First-principles data

Within r²SCAN, an O atom (bonded to 3 In and 1 Ga; 3.55 Å from the defect) at an O vacancy holding one H (charge +1; as H on metal; the missing O was bonded to 3 In and 1 Ga; nearest metals Ga at 1.9 Å, In at 2.2 Å, In at 2.4 Å, In at 2.6 Å and Ga at 3.6 Å) in InGaZnO$_4$ in the amorphous state (remark: such values missed their lab check; a learned potential made the glass) is found to have a quadrupole coupling C_Q of ¹⁷O of -2.05 MHz and a field-gradient asymmetry η of 0.84.
An O atom (bonded to 3 In; to 4 In without the defect; 2.91 Å from the defect) at an O vacancy holding one H (charge -1; as H on metal; the missing O was bonded to 1 In, 1 Ga and 1 Zn; nearest metals Ga at 1.8 Å, Zn at 2.1 Å, In at 2.7 Å, In at 3.0 Å and Zn at 3.0 Å) in amorphous In-Ga-Zn-O (In:Ga:Zn = 5:1:6) was studied in HSE06 on r2SCAN geometries (remark: such values missed their lab check; a learned potential made the glass; it may ionize in a larger cell; metals trap two of the electrons, and in HSE06 such forms are almost never as stable as charge +1; includes a lasting rearrangement of the glass), where its quadrupole coupling C_Q of ¹⁷O equals 3.53 MHz.
An O atom (bonded to 3 In at 2.00 to 2.19 Å) in amorphous In-Ga-Zn-O (In:Ga:Zn = 4:1:1) (defect-free, melt-quenched sample 3) was studied in HSE06 on r2SCAN geometries (remark: such values missed their lab check; a learned potential made the glass), where its quadrupole coupling C_Q of ¹⁷O equals 4.98 MHz.
Within r²SCAN, an O atom (bonded to 3 Ga; 3.36 Å from the defect) at an O vacancy holding one H (charge -1; as H on metal; the missing O was bonded to 4 Ga; nearest metals Ga at 1.9 Å, Ga at 2.1 Å, Ga at 2.2 Å, Ga at 2.3 Å and Ga at 3.2 Å) in Ga$_2$O$_3$ in the amorphous state (remark: such values missed their lab check; a learned potential made the glass; metals trap two of the electrons, and in HSE06 such forms are almost never as stable as charge +1) is found to have a quadrupole coupling C_Q of ¹⁷O of 5.62 MHz and a field-gradient asymmetry η of 0.34.
An O atom (bonded to 2 In and 1 Ga at 1.82 to 2.27 Å) in amorphous oxide of In and Ga in the atomic ratio 1:1 (defect-free, melt-quenched sample 3) was studied in r²SCAN (remark: such values missed their lab check; a learned potential made the glass), where its quadrupole coupling C_Q of ¹⁷O equals 5.94 MHz and its field-gradient asymmetry η equals 0.29.
Within HSE06 on r2SCAN geometries, an O atom (bonded to 4 Zn; 3.01 Å from the defect) at an O vacancy (charge 0; the missing O was bonded to 2 Ga and 1 Zn; nearest metals Ga at 1.4 Å, Ga at 1.6 Å, Zn at 1.7 Å, Zn at 3.3 Å and Zn at 3.4 Å) in amorphous oxide of Ga and Zn in the atomic ratio 1:5 (remark: such values missed their lab check; a learned potential made the glass) is found to have a quadrupole coupling C_Q of ¹⁷O of -2.22 MHz.
Within LAK on r2SCAN geometries, an O atom (bonded to 2 Ga and 1 Zn; 3.82 Å from the defect) at an O vacancy holding two H (charge +2; as one H on metal and a hydroxyl; the missing O was bonded to 2 In, 1 Ga and 1 Zn; nearest metals Zn at 2.0 Å, Ga at 2.1 Å, In at 2.5 Å, In at 2.9 Å and Ga at 3.2 Å) in amorphous In-Ga-Zn oxide (In:Ga:Zn = 1:2:1) (remark: such values missed their lab check; a learned potential made the glass) is found to have a quadrupole coupling C_Q of ¹⁷O of 4.66 MHz.
An O atom (bonded to 2 In and 2 Zn; 2.74 Å from the defect) at interstitial H (charge -1; as H on metal; nearest metals Zn at 1.6 Å, Zn at 1.7 Å, In at 2.9 Å, In at 3.1 Å and Zn at 3.3 Å) in amorphous In-Ga-Zn oxide (In:Ga:Zn = 2:1:3) was studied in LAK on r2SCAN geometries (remark: such values missed their lab check; a learned potential made the glass; usually not the lowest form at this charge), where its quadrupole coupling C_Q of ¹⁷O equals 2.15 MHz.
Within r²SCAN, an O atom (bonded to 4 In; 3.13 Å from the defect) (the higher in coupling of 2 such) at an O vacancy holding two H (charge 0; as two H on metals; the missing O was bonded to 4 In; nearest metals In at 1.8 Å, In at 2.4 Å, In at 2.5 Å, In at 3.1 Å and In at 3.7 Å) in In$_2$O$_3$ in the amorphous state (remark: such values missed their lab check; a learned potential made the glass) is found to have a quadrupole coupling C_Q of ¹⁷O of 1.96 MHz and a field-gradient asymmetry η of 0.57.
Within r2SCAN with semicore states, an O atom (bonded to 2 Ga and 1 Zn at 1.85 to 2.06 Å) in amorphous In-Ga-Zn-O (In:Ga:Zn = 1:1:4) (defect-free, melt-quenched sample 2) (remark: such values missed their lab check; a learned potential made the glass) is found to have a quadrupole coupling C_Q of ¹⁷O of -3.64 MHz.
Within LAK on r2SCAN geometries, an O atom (bonded to 4 In at 2.09 to 2.19 Å) in amorphous In-Ga-Zn-O (In:Ga:Zn = 3:1:2) (defect-free, melt-quenched sample 4) (remark: such values missed their lab check; a learned potential made the glass) is found to have a quadrupole coupling C_Q of ¹⁷O of 2.18 MHz.
Within HSE06 on r2SCAN geometries, an O atom (neighbours Ga at 1.91 Å (which has 4 O), Ga at 1.91 Å (4 O), Zn at 2.01 Å (3 O), Zn at 2.14 Å (4 O); 2.68 Å from the defect) at an O vacancy holding one H (charge +1; as H on metal; the missing O was bonded to 1 Ga and 3 Zn; nearest metals Zn at 1.7 Å, Zn at 1.8 Å, Zn at 2.6 Å, Ga at 3.2 Å and Ga at 3.2 Å) in amorphous oxide of Ga and Zn in the atomic ratio 1:1 (remark: such values missed their lab check; a learned potential made the glass; includes a lasting rearrangement of the glass) is found to have a quadrupole coupling C_Q of ¹⁷O of 2.69 MHz and a field-gradient asymmetry η of 0.87.
Within LAK on r2SCAN geometries, an O atom (bonded to 2 In and 1 Ga; 2.91 Å from the defect) at an O vacancy holding two H (charge +2; as one H on metal and a hydroxyl; the missing O was bonded to 3 In and 1 Ga; nearest metals In at 2.1 Å, Ga at 2.1 Å, In at 2.4 Å, In at 2.6 Å and In at 3.3 Å) in amorphous oxide of In and Ga in the atomic ratio 2:1 (remark: such values missed their lab check; a learned potential made the glass) is found to have a quadrupole coupling C_Q of ¹⁷O of 5.03 MHz.
Within r²SCAN, an O atom (bonded to 2 In, 1 Ga and 1 Zn; 2.78 Å from the defect) at interstitial H (charge +1; as a hydroxyl; nearest metals Zn at 2.3 Å, In at 2.4 Å, Ga at 2.5 Å, Zn at 2.7 Å and In at 3.0 Å) in amorphous In-Ga-Zn-O (In:Ga:Zn = 4:2:3) (remark: such values missed their lab check; a learned potential made the glass; includes a lasting rearrangement of the glass) is found to have a quadrupole coupling C_Q of ¹⁷O of -2.42 MHz and a field-gradient asymmetry η of 0.80.
An O atom (bonded to 1 In and 3 Zn at 1.97 to 2.16 Å) in amorphous In-Ga-Zn oxide (In:Ga:Zn = 2:1:1) (defect-free, quenched sample 5) was studied in HSE06 on r2SCAN geometries (remark: such values missed their lab check; a learned potential made the glass), where its quadrupole coupling C_Q of ¹⁷O equals 3.22 MHz.
An O atom (bonded to 3 In and 1 Zn at 2.00 to 2.35 Å) in amorphous oxide of In and Zn in the atomic ratio 1:1 (defect-free, melt-quenched sample 2) was studied in HSE06 on r2SCAN geometries (remark: such values missed their lab check; a learned potential made the glass), where its quadrupole coupling C_Q of ¹⁷O equals 2.10 MHz.
Within LAK on r2SCAN geometries, an O atom (bonded to 2 Ga and 1 Zn; 2.68 Å from the defect) at interstitial H (charge -1; as H on metal; nearest metals Zn at 1.6 Å, Zn at 1.7 Å, Zn at 2.4 Å, Zn at 2.8 Å and Ga at 3.5 Å) in amorphous Ga-Zn oxide (Ga:Zn = 2:1) (remark: such values missed their lab check; a learned potential made the glass; usually not the lowest form at this charge; includes a lasting rearrangement of the glass) is found to have a quadrupole coupling C_Q of ¹⁷O of 3.78 MHz.
Within LAK on r2SCAN geometries, an O atom (of a hydroxyl; neighbours In at 2.24 Å (which has 6 O), In at 2.27 Å (6 O), In at 2.33 Å (6 O); H at 1.007 Å; 1.01 Å from the defect) at interstitial H (charge +1; as a hydroxyl; nearest metals Zn at 2.2 Å, In at 2.5 Å, In at 2.5 Å, Zn at 2.7 Å and In at 2.8 Å) in amorphous oxide of In and Zn in the atomic ratio 5:1 (remark: such values missed their lab check; a learned potential made the glass; the sign means little, as η is near 1) is found to have a quadrupole coupling C_Q of ¹⁷O of -4.54 MHz and a field-gradient asymmetry η of 0.90.
Within HSE06 on r2SCAN geometries, an O atom (bonded to 2 In and 1 Ga; 3.62 Å from the defect) at interstitial H (charge +1; as a hydroxyl; nearest metals In at 2.5 Å, In at 2.7 Å, In at 2.7 Å, In at 2.9 Å and Ga at 2.9 Å) in amorphous In-Ga-Zn oxide (In:Ga:Zn = 3:2:1) (remark: such values missed their lab check; a learned potential made the glass) is found to have a quadrupole coupling C_Q of ¹⁷O of 3.50 MHz.
An O atom (bonded to 3 In and 1 Zn; 3.23 Å from the defect) at an O vacancy (charge 0; the missing O was bonded to 2 In and 2 Zn; nearest metals Zn at 1.7 Å, In at 1.8 Å, In at 2.1 Å, Zn at 2.9 Å and Zn at 3.5 Å) in amorphous oxide of In and Zn in the atomic ratio 1:2 was studied in r²SCAN (remark: such values missed their lab check; a learned potential made the glass; it may ionize in a larger cell; the sign means little, as η is near 1), where its quadrupole coupling C_Q of ¹⁷O equals -2.38 MHz and its field-gradient asymmetry η equals 0.99.
An O atom (bonded to 4 In at 2.15 to 2.41 Å) in amorphous In-Ga-Zn-O (In:Ga:Zn = 1:1:2) (defect-free, melt-quenched sample 3) was studied in LAK on r2SCAN geometries (remark: such values missed their lab check; a learned potential made the glass), where its quadrupole coupling C_Q of ¹⁷O equals -1.79 MHz.
Within r²SCAN, an O atom (bonded to 2 In and 2 Ga; 2.67 Å from the defect) at interstitial H (charge -1; as H on metal; nearest metals In at 1.7 Å, Ga at 2.3 Å, In at 3.0 Å, Ga at 3.2 Å and Ga at 3.2 Å) in amorphous oxide of In and Ga in the atomic ratio 3:1 (remark: such values missed their lab check; a learned potential made the glass; the structure isn't a minimum in HSE06; usually not the lowest form at this charge; includes a lasting rearrangement of the glass) is found to have a quadrupole coupling C_Q of ¹⁷O of -2.68 MHz and a field-gradient asymmetry η of 0.37.
An O atom (bonded to 1 Ga and 3 Zn; 1.67 Å from the defect) at an O vacancy holding two H (charge +2; as one H on metal and a hydroxyl; the missing O was bonded to 1 Ga and 3 Zn; nearest metals Ga at 1.7 Å, Zn at 2.0 Å, Zn at 2.1 Å, Zn at 2.4 Å and Ga at 3.3 Å) in amorphous In-Ga-Zn-O (In:Ga:Zn = 1:3:6) was studied in HSE06 on r2SCAN geometries (remark: such values missed their lab check; a learned potential made the glass; includes a lasting rearrangement of the glass), where its quadrupole coupling C_Q of ¹⁷O equals -2.32 MHz.
An O atom (bonded to 1 Ga and 2 Zn at 1.78 to 1.93 Å) in amorphous oxide of Ga and Zn in the atomic ratio 1:2 (defect-free, melt-quenched sample 2) was studied in LAK on r2SCAN geometries (remark: such values missed their lab check; a learned potential made the glass), where its quadrupole coupling C_Q of ¹⁷O equals 4.78 MHz.
An O atom (bonded to 2 In and 1 Ga at 1.86 to 2.18 Å) in amorphous In-Ga oxide (In:Ga = 1:2) (defect-free, quenched sample 2) was studied in r2SCAN with semicore states (remark: such values missed their lab check; a learned potential made the glass), where its quadrupole coupling C_Q of ¹⁷O equals 5.33 MHz.